Calculated properties

Task: estimate the MACE-MPA-0 (machine-learned potential) result for a (101)-oriented surface of L10 CoPt (10.9 Å thick film).
Answer: surface energy γ 1.84 J/m2